Calculated properties

CdHgSSe (space group R3m) (+2.4% uniaxial strain along [0001]) was studied in PBEsol, where its elastic strain energy equals 3.042 meV per atom and its tension-positive uniaxial stress equals 1.541 GPa.
Within AM05, ZrSiS (space group P4/nmm) (+1.6% uniaxial strain along [100]) is found to have an elastic strain energy of 3.007 meV per atom and a tension-positive uniaxial stress of 3.567 GPa.
Within PBE, berlinite-type GaPO4 (-2.4% biaxial strain in the (0001) plane) is found to have an elastic strain energy of 4.277 meV per atom and a direction-averaged in-plane stress σ_ip (positive for tension) of -1.804 GPa.
CuAlTi2O6 (space group R3) (-2.25% biaxial strain in the (0001) plane) was studied in r2SCAN, where its elastic strain energy equals 14.48 meV per atom and its direction-averaged in-plane stress σ_ip (positive for tension) equals -10.77 GPa.
Within PET-OMat-S (machine-learned potential), NaH2AlCO5 (space group Imma) (-2% uniaxial strain along [001]) is found to have an elastic strain energy of 0.851 meV per atom and a tension-positive uniaxial stress of -1.381 GPa.
ordered In0.6Al0.4P (space group I-4m2) (-2% biaxial strain in the (001) plane) was studied in GFN1-xTB (tight binding), where its elastic strain energy equals 5.023 meV per atom and its direction-averaged in-plane stress σ_ip (positive for tension) equals -1.682 GPa.
Sn3GeSi2N8 (space group Pm) (-1% uniaxial strain along [001]) was studied in PBE, where its elastic strain energy equals 0.627 meV per atom and its tension-positive uniaxial stress equals -1.364 GPa.
Within PET-OMat-S (machine-learned potential), Mg4CePtAg2 (space group R-3m) (-1% uniaxial strain along [11-20]) is found to have an elastic strain energy of 0.346 meV per atom and a tension-positive uniaxial stress of -0.487 GPa.
Within PBEsol, Zr3N2O3 (space group Cmc21) (+2.25% biaxial strain in the (001) plane) is found to have an elastic strain energy of 15.73 meV per atom and a direction-averaged in-plane stress σ_ip (positive for tension) of 7.802 GPa.
Within PBEsol, HfSiO4 (space group F-43m) (-0.75% biaxial strain in the (001) plane) is found to have an elastic strain energy of 0.546 meV per atom and a direction-averaged in-plane stress σ_ip (positive for tension) of -0.511 GPa.
Within MACE-MPA-0 (machine-learned potential), CoNiGeSi (space group P2_1) (-3% biaxial strain in the (010) plane) is found to have an elastic strain energy of 18.74 meV per atom and a direction-averaged in-plane stress σ_ip (positive for tension) of -8.727 GPa.
GaBAsP (space group R3m) (+0.75% uniaxial strain along [1-100]) was studied in LDA, where its elastic strain energy equals 0.539 meV per atom and its tension-positive uniaxial stress equals 1.402 GPa.
CuAu-ordered Ga0.5Al0.5N (space group P-4m2) (-1% biaxial strain in the (001) plane) was studied in PBE, where its elastic strain energy equals 1.923 meV per atom and its direction-averaged in-plane stress σ_ip (positive for tension) equals -2.723 GPa.
ZrTaNb2N4 (space group P-6m2) (+1.5% uniaxial strain along [0001]) was studied in PET-MAD-S 1.6 (machine-learned potential), where its elastic strain energy equals 3.887 meV per atom and its tension-positive uniaxial stress equals 7.635 GPa.
Cu2InGaO4 (space group Pnnm) (+1% biaxial strain in the (100) plane) was studied in PET-OMat-S+D3(BJ) (machine-learned potential), where its elastic strain energy equals 2.403 meV per atom and its direction-averaged in-plane stress σ_ip (positive for tension) equals 2.979 GPa.
famatinite Cu3SbS4 (+0.75% biaxial strain in the (001) plane) was studied in r2SCAN, where its elastic strain energy equals 0.524 meV per atom and its direction-averaged in-plane stress σ_ip (positive for tension) equals 0.603 GPa.
Within PBE, ordered GaAs0.5Sb0.5 (space group Pmm2) (+1% biaxial strain in the (001) plane) is found to have an elastic strain energy of 1.398 meV per atom and a direction-averaged in-plane stress σ_ip (positive for tension) of 0.866 GPa.
Co5Pd2 (space group C2/m) (+3% biaxial strain in the (100) plane, other dimensions held) was studied in PBEsol (remark: doubtful), where its elastic strain energy equals 29.71 meV per atom.
Within PET-OMat-S (machine-learned potential), Mn2Co3Ni3 (space group Pmm2) (+6.75% shear strain between [100] and [001]) is found to have an elastic strain energy of 20.58 meV per atom and a shear stress of 8.761 GPa.
Within PBE, Ge5C3 (space group P-43m) (+2% uniaxial strain along [001]) is found to have an elastic strain energy of 3.092 meV per atom and a tension-positive uniaxial stress of 3.675 GPa.
Within PBE+D3(BJ), FeOCl-type TiNBr (-4.5% uniaxial strain along [001], other dimensions held) is found to have an elastic strain energy of 5.089 meV per atom and a tension-positive uniaxial stress of -2.094 GPa.
Within PBE, a sheet of PtSSe (+2% biaxial strain in its plane) is found to have an elastic strain energy of 8.708 meV per atom and an average in-plane stress σ_2D (+ tensile, − compressive) of 1.889 N/m.
HgS (space group P6_3mc) (+1.12% shear strain between [11-20] and [1-100]) was studied in PET-OMat-S (machine-learned potential), where its elastic strain energy equals 0.145 meV per atom and its shear stress equals 0.167 GPa.
Within PBEsol, Au2CuSn3 (space group Cm) (-2% biaxial strain in the (010) plane) is found to have an elastic strain energy of 6.536 meV per atom and a direction-averaged in-plane stress σ_ip (positive for tension) of -2.639 GPa.